Calculated properties

r²SCAN predicts that BaAu3Si (R3m) has a bandwidth of hyperbolic dispersion of 0.00 eV and a mean imaginary part of the interband dielectric function from 800 to 2500 nm of 18.

HSE06 predicts that C₆H₂Cl₄InN₂S₄ (Cmcm) has a calculated band gap of 0.86 eV.

r²SCAN gives Ag₅ZnSb (silver zinc antimonide) (P4/mmm) a R(450 nm) of 65 %, a R(550 nm) of 75 %, a R(633 nm) of 80 % and a R(650 nm) of 81 %.

r2SCAN+U predicts that NaMo₃O₈ (sodium molybdenum oxide) (C2/m) has an energy above the ground-state hull of 19 meV atom⁻¹ and a mass per unit volume of 3.98 g/cm^3.

r²SCAN predicts that SrAgSbS3 (P21/m) has an electron effective mass along the b axis of 0.17 mₑ, an electron effective mass in a direction tilted 3 degrees from the a axis of 0.59 mₑ and an effective electron mass at 3° to the ab-plane normal of 6.7 mₑ.

r2SCAN+U gives CuFeV2O7 (C2) an effective mass of electrons of 8.50 mₑ.

r2SCAN+U shifted to the HSE06 gap gives CaCoSi₂O₆ pyroxene an E_onset (direct absorption, α = 1/μm) of 4.91 eV, a calculated energy difference ΔE (absorption onset minus band gap) of 0.17 eV, an E_onset (direct absorption, α = 10/μm) of 7.29 eV, a direct absorption coefficient at 589 nm of 0.00 per μm and an ideal solar conversion efficiency of a 0.5 micron thick PV cell without phonon-assisted absorption of 0.0 %.

r²SCAN gives the Sr-Ca-Mg compound SrCa₂Mg (P4mm) an E_form of -0.02 eV atom⁻¹.

r²SCAN predicts that CaZr(AsO4)2 (I-4m2) has a basal-plane hole effective mass of 2.8 mₑ and a c-axis hole effective mass of 6.2 mₑ.

r2SCAN+rVV10 predicts that La2MgSb4 (P-4m2) has an unscreened Drude plasma energy of 3.65 eV, a lowest principal unscreened plasma frequency of 0.57 eV, a lowest plasmon excitation energy of 13.84 eV, an opaque-surface solar absorptance α_sol of 52 %, a VLT (10 nm film) of 36 % and a bandwidth of hyperbolic dispersion of 0.94 eV.

r²SCAN predicts that Co2PdRhSe6 (R3) has a calculated band gap of 0.00 eV.

r2SCAN shifted to the HSE06 gap gives Li₂MnPoO₆ (Pnn2) a long-wavelength refractive index of 2.33, an electronic contribution to the dielectric constant of 5.45, a n at 589 nm of 2.50, a Δn (long-wavelength limit) of 0.241, a Δn at 589 nm of 0.295 and an Abbe number of 8.7.

r²SCAN gives PbRhTeO6 (P-31c) a net spin moment of 0.00 Bohr magnetons per atom.

r2SCAN+rVV10 predicts that YPSe4 (P-1) has a modulus of rigidity (G) of 11.5 GPa, a Young's modulus of 29.2 GPa, a Poisson's ratio of 0.27, a mass per unit volume of 4.47 g/cm^3, a bulk modulus −V(∂P/∂V) of 18.6 GPa and a Ranganathan–Ostoja-Starzewski anisotropy index of 3.2.

r2SCAN+U gives TlCeCr2O8 (C2/m) an electron effective mass along the b axis of 1.8 mₑ, an electron effective mass perpendicular to the bc plane of 2.4 mₑ and an electron mass parallel to the c-axis of 7.0 mₑ.

HSE06 predicts that bismuth trisulfide (R3̄m) has a calculated lowest direct bandgap of 1.28 eV, a calculated Eg (with SOC) of 0.61 eV and a calculated min. direct gap (incl. SOC) of 0.61 eV. Measurements on Bi2S3 (Pnma) find a smallest direct gap of 1.7 eV (electrodeposited film). Measurements on Bi2S3 (phase not stated) find a band gap of 1.3 eV (direct, approximate).

r2SCAN+rVV10 predicts that K₃YPu₂Se₆ (potassium yttrium plutonium selenide) (C2/m) has a mh* along b of 40 mₑ.

r2SCAN+rVV10 predicts that the Ba-Ga compound BaGa (R3̄m) has a real part ε1 of the complex permittivity for 633 nm light of -0.94 and an ε2 at 633 nm of 16.

r2SCAN+rVV10 predicts that O'-form phosphorus(V) oxide has a hole density-of-states effective mass of 9.9 mₑ, a NV (300 K) of 7.8e+20 cm⁻³ and an energy spacing of the two uppermost valence bands of 0.00 eV.

r2SCAN+rVV10 gives indium(II) sulfide (C2/m) an effective mass of electrons of 0.32 mₑ. Measurements on InS (orthorhombic, Pnnm) find an electron mass of 0.4 m_e.

r²SCAN predicts that Nb2CoGe (P21/m) has an E_form of -0.31 eV atom⁻¹.

r²SCAN gives the La-Au-Zn compound LaAu₆Zn₆ (Immm) a bulk modulus B of 108 GPa.

r²SCAN predicts that MnP-type palladium monosilicide has a mean imaginary part of the interband dielectric function from 800 to 2500 nm of 18.

r²SCAN gives the Sr-Au-Al compound SrAu₃Al₄ (P4/mmm) an unscreened Drude plasma energy of 6.18 eV, a lowest principal unscreened plasma frequency of 4.73 eV, a lowest plasmon excitation energy of 13.78 eV, a −ε1/ε2 at 633 nm of 1.3, an opaque-surface solar absorptance α_sol of 30 % and a VLT (10 nm film) of 46 %.